DFT results

According to vdW-DF-cx, Cl in Cmce (external pressure of 3 GPa) has a lowest optical-branch frequency at the BZ center (negative for an imaginary mode) of 39.48 cm^-1.
According to GFN1-xTB (tight binding), Rh7Zn in Fm-3m has a lowest optical-branch frequency at the BZ center (negative for an imaginary mode) of 77.72 cm^-1.
At the PBEsol level, rorisite (CaFCl) in P4/nmm (+2.4% (001) biaxial strain, out-of-plane dimension fixed) shows a lowest optical-branch frequency at the BZ center (negative for an imaginary mode) of 113.9 cm^-1.
According to PBEsol, barium bismuth niobium oxide (Ba2BiNbO6) in C2/m has a lowest optical-branch frequency at the BZ center (negative for an imaginary mode) of 62.41 cm^-1.
At the MACE-MPA-0 (machine-learned potential) level, lead bismuth oxide (PbBi3O7) in C222_1 shows a lowest optical-branch frequency at the BZ center (negative for an imaginary mode) of -59.86 cm^-1.
At the LDA level, Rb2MgCl2Br2 in I4/mmm shows a lowest optical-branch frequency at the BZ center (negative for an imaginary mode) of 49.68 cm^-1.
At the PET-OMat-S+D3(BJ) (machine-learned potential) level, C18H12N2O2 in C2 shows a lowest optical-branch frequency at the BZ center (negative for an imaginary mode) of 62.45 cm^-1.
According to PBEsol, hafnium tin oxide (HfSn3O8) in Cmmm has a lowest optical-branch frequency at the BZ center (negative for an imaginary mode) of 96.80 cm^-1, an average electronic part of the relative permittivity of 4.537 and a n_avg (long-wavelength limit, mean over directions) of 2.130.
At the PET-OMAD-S (machine-learned potential) level, Nb6AlPb intermetallic in Pm-3 shows a lowest optical-branch frequency at the BZ center (negative for an imaginary mode) of 83.33 cm^-1.
According to PET-OMAD-S (machine-learned potential), YGa3 intermetallic in Pm-3m (keeping the YPt3 lattice) has a lowest optical-branch frequency at the BZ center (negative for an imaginary mode) of 111.0 cm^-1.
According to r2SCAN, CoPt3 intermetallic in P4/nmm (remark: doubtful) has a lowest optical-branch frequency at the BZ center (negative for an imaginary mode) of 42.94 cm^-1.
At the PBEsol level, cesium thallium chloride (Cs2TlCl5) in I4mm shows a lowest optical-branch frequency at the BZ center (negative for an imaginary mode) of 22.38 cm^-1, an average electronic part of the relative permittivity of 2.953 and a n_avg (long-wavelength limit, mean over directions) of 1.718.
At the MACE-MPA-0 (machine-learned potential) level, Ta5In11 intermetallic in P4mm shows a lowest optical-branch frequency at the BZ center (negative for an imaginary mode) of 11.13 cm^-1.
At the MACE-MPA-0 (machine-learned potential) level, SnAu2InBi intermetallic in P3m1 shows a lowest optical-branch frequency at the BZ center (negative for an imaginary mode) of 10.19 cm^-1.
At the PBEsol level, MgCd2Sc6Al3 intermetallic in C2/m shows a lowest optical-branch frequency at the BZ center (negative for an imaginary mode) of 40.73 cm^-1.
At the MACE-MPA-0 (machine-learned potential) level, PbCd2SeTe2 in I4/mmm shows a lowest optical-branch frequency at the BZ center (negative for an imaginary mode) of 28.65 cm^-1.